First-principles data

Crystal & System & Method & Remark & Result \\
\hline
the reaction Ru(CH2CHCHCH2)(PhEt)* → Ru(CH2CHCHCH)(PhEt)* + H* on Ru(0001) precovered with 1.3 PhEt per nm² & 1.59 nm² cell, PhEt: ethylbenzene & harmonic transition-state theory on rev-vdW-DF2 & this method missed its lab check on clean surfaces' barriers; an adsorbate's ring lies on the surface, and has nearly left its metal; may be too fast, as any rise to the separated fragments isn't counted & log10 of the forward rate constant in s⁻¹ (200 °C) 10.6; log10 of the forward rate constant in s⁻¹ (300 °C) 10.9; log10 of the forward rate constant in s⁻¹ (400 °C) 11.1 \\
reaction Ir(hfac)(CO)2* → Ir(CO)2* + hfac* on Ir(211) precovered with 5.5 H per nm² & 1.82 nm² cell, hfac: hexafluoroacetylacetonate & harmonic transition-state theory on optB88-vdW//rev-vdW-DF2 & the same calculation in rev-vdW-DF2 missed its lab check on clean surfaces' barriers; may be too fast, as any rise to the separated fragments isn't counted & log10 of the forward rate constant in s⁻¹ (200 °C) 10.6; log10 of the forward rate constant in s⁻¹ (300 °C) 11.1; log10 of the forward rate constant in s⁻¹ (400 °C) 11.4; log10 of the reaction probability per collision from the gas (300 °C, if the layer doesn't block it) 0.0 \\
surface reaction CCF3_ads → CCF2_ads + F_ads on single-crystal Rh(100) & - & harmonic transition-state theory on rev-vdW-DF2 & this method missed its lab check on barriers & log10 of the forward rate constant in s⁻¹ (200 °C) 3.1; log10 of the forward rate constant in s⁻¹ (300 °C) 4.9; log10 of the forward rate constant in s⁻¹ (400 °C) 6.2; log10 of the backward rate constant in s⁻¹ (300 °C, per site at unit coverages) 5.1 \\
reaction MoCp2Cl2* + B* → MoCp2Cl* + BCl* on Mo(110) & - & harmonic transition-state theory on RPBE//rev-vdW-DF2 & the barrier may be far too high, as the path may not begin at the reactant's lowest pose & log10 of the forward rate constant in s⁻¹ (200 °C, per site at unit coverages) -0.3 \\
reaction HfCp(NH)* + H* → Hf(NH)* + CpH* on Hf/N-terminated HfN(100) & - & harmonic transition-state theory on r2SCAN+rVV10//rev-vdW-DF2 & the same calculation in rev-vdW-DF2 missed its lab check on barriers; the saddle is only one stage's, and another may be higher; DFT didn't follow the whole path & log10 of the forward rate constant in s⁻¹ (200 °C, per site at unit coverages) -10.4; log10 of the forward rate constant in s⁻¹ (300 °C, per site at unit coverages) -6.5; log10 of the forward rate constant in s⁻¹ (400 °C, per site at unit coverages) -3.7; log10 of the backward rate constant in s⁻¹ (300 °C, per site at unit coverages) 9.8 \\
reaction Ni(CH2CHCH)(Cp)* → Ni(Cp)* + CH2CHCH* on Ni/Si-terminated NiSi(010) (axes b < a < c) & - & harmonic transition-state theory on r2SCAN+rVV10//rev-vdW-DF2 & the same calculation in rev-vdW-DF2 missed its lab check on barriers; an adsorbate's ring lies on the surface, and has nearly left its metal & log10 of the forward rate constant in s⁻¹ (200 °C) 5.8; log10 of the forward rate constant in s⁻¹ (300 °C) 7.1; log10 of the forward rate constant in s⁻¹ (400 °C) 8.0 \\
reaction Co(EtCp)* → Co* + (EtCp)* on Co/Si-terminated CoSi2(110) & - & harmonic transition-state theory on optB88-vdW//rev-vdW-DF2 & the same calculation in rev-vdW-DF2 missed its lab check on barriers & log10 of the forward rate constant in s⁻¹ (200 °C) 8.5; log10 of the forward rate constant in s⁻¹ (300 °C) 9.3; log10 of the forward rate constant in s⁻¹ (400 °C) 9.9; log10 of the backward rate constant in s⁻¹ (300 °C, per site at unit coverages) 7.7 \\
reaction Cu(P(CH3)3)(Cp)* + H* → Cu(P(CH3)3)* + CpH* on Al-terminated θ-CuAl2(001) precovered with 16.4 H per nm² & 1.83 nm² of surface per periodic cell & harmonic transition-state theory on r2SCAN+rVV10//rev-vdW-DF2 & the same calculation in rev-vdW-DF2 missed its lab check on clean surfaces' barriers; the surface itself rearranges; the layer rearranges into a higher form than its reference, and a lower one may exist; the barrier may be too high, as the path starts above the reactants' lowest state; may include a further rebuilding of the surface; DFT didn't follow the whole path; may be too fast, as any rise to the separated fragments isn't counted & log10 of the forward rate constant in s⁻¹ (200 °C, per site at unit coverages) 2.9; log10 of the forward rate constant in s⁻¹ (300 °C, per site at unit coverages) 4.9; log10 of the forward rate constant in s⁻¹ (400 °C, per site at unit coverages) 6.3 \\
the reaction SiCl4* → SiCl3* + Cl* on Si-terminated Mo3Si(110) precovered with 16.3 O per nm² & 1.35 nm² cell & harmonic transition-state theory on RPBE//rev-vdW-DF2 & the surface itself rearranges; the layer rearranges into a lower form than its reference; the barrier may be too high, as the path starts above the reactants' lowest state; counts from the reactant's rearranged layer; the top may be too high, as its layer is in a higher form than the reactant's; the search may have missed a lower arrangement of the layer; may include a further rebuilding of the surface; the barrier may be too low, as DFT didn't follow the whole path; a lower path may have been missed; may be too fast, as any rise to the separated fragments isn't counted; the reactant is unbound in this method, so this means little & log10 of the forward rate constant in s⁻¹ (200 °C) -6.6; log10 of the forward rate constant in s⁻¹ (300 °C) -3.2; log10 of the forward rate constant in s⁻¹ (400 °C) -0.8 \\
Si3H8* → SiH3SiH2* + SiH3* on acac-precovered (2.6 nm⁻²) Co/Si-terminated CoSi(100) & 1.56 nm² cell, acac: acetylacetonate & harmonic transition-state theory on RPBE//rev-vdW-DF2 & an adsorbate has partly split; it may split as it lands & log10 of the forward rate constant in s⁻¹ (200 °C) 0.5; log10 of the forward rate constant in s⁻¹ (300 °C) 2.6; log10 of the forward rate constant in s⁻¹ (400 °C) 4.1 \\
reaction Al(C2H5)2(Cp)* → Al(C2H5)2* + (Cp)* on Al/Ru-terminated RuAl(110) & - & harmonic transition-state theory on rev-vdW-DF2 & this method missed its lab check on barriers; an adsorbate's ring lies on the surface, and has nearly left its metal & log10 of the forward rate constant in s⁻¹ (200 °C) 11.4; log10 of the forward rate constant in s⁻¹ (300 °C) 11.9; log10 of the forward rate constant in s⁻¹ (400 °C) 12.2 \\
SiFCH3* fragmentation step giving CH3* + SiF* on a Ti5Si3(0001) slab with an Si/Ti mixed termination & - & harmonic transition-state theory on rev-vdW-DF2 & this method missed its lab check on barriers; the program warned about an electronic state & log10 of the forward rate constant in s⁻¹ (200 °C) -0.8; log10 of the forward rate constant in s⁻¹ (300 °C) 1.8; log10 of the forward rate constant in s⁻¹ (400 °C) 3.7; log10 of the backward rate constant in s⁻¹ (300 °C, per site at unit coverages) -0.6 \\
Si2Cl6(ads) → SiCl2SiCl3(ads) + Cl(ads) on Si-terminated NbSi2(10-12), CH3-precovered at 6.5 nm⁻² & 1.53 nm² of surface per periodic cell & harmonic transition-state theory on rev-vdW-DF2 & this method missed its lab check on clean surfaces' barriers; the surface itself rearranges; the layer rearranges into a higher form than its reference, and a lower one may exist; may include a further rebuilding of the surface; no saddle, and the path may rise further; may be too fast, as any rise to the separated fragments isn't counted & log10 of the forward rate constant in s⁻¹ (200 °C) -6.2; log10 of the forward rate constant in s⁻¹ (300 °C) -3.2; log10 of the forward rate constant in s⁻¹ (400 °C) -1.0 \\
elementary step AlI4* → AlI3* + I* on the Al/Cu-terminated η2-CuAl(001) surface, with cell axes ordered b < c < a & - & harmonic transition-state theory on RPBE//rev-vdW-DF2 & - & log10 of the forward rate constant in s⁻¹ (200 °C) 11.8; log10 of the forward rate constant in s⁻¹ (300 °C) 11.9; log10 of the forward rate constant in s⁻¹ (400 °C) 11.9; log10 of the backward rate constant in s⁻¹ (300 °C, per site at unit coverages) 9.1 \\
cyclo[CH(SiI3)CHCHCHCH]* + * → cyclo[CH(SiI2)CHCHCHCH]* + I* on Mo/Si-terminated MoSi2(110) of the tetragonal polymorph & - & harmonic transition-state theory on rev-vdW-DF2 & this method missed its lab check on barriers; an earlier saddle may be higher & log10 of the forward rate constant in s⁻¹ (200 °C) 9.9; log10 of the forward rate constant in s⁻¹ (300 °C) 10.2; log10 of the forward rate constant in s⁻¹ (400 °C) 10.4; log10 of the backward rate constant in s⁻¹ (300 °C, per site at unit coverages) -1.6; log10 of the reaction probability per collision from the gas (300 °C) 0.0 \\
Si3H8* → SiH3SiH2SiH2* + H* on a RuSi(110) slab (CsCl type, Ru/Si-terminated) with a preadsorbed Cl coverage of 7.2 nm⁻² & 0.97 nm² of surface per periodic cell & harmonic transition-state theory on r2SCAN+rVV10//rev-vdW-DF2 & the same calculation in rev-vdW-DF2 missed its lab check on clean surfaces' barriers; the surface itself rearranges; the layer rearranges into a higher form than its reference, and a lower one may exist; it may split as it lands; the barrier may be too high, as the path starts above the reactants' lowest state; the saddle has no imaginary mode on a rigid slab; the saddle is mainly another motion than the bond's breaking & log10 of the forward rate constant in s⁻¹ (200 °C) 0.2; log10 of the forward rate constant in s⁻¹ (300 °C) 2.4; log10 of the forward rate constant in s⁻¹ (400 °C) 4.0 \\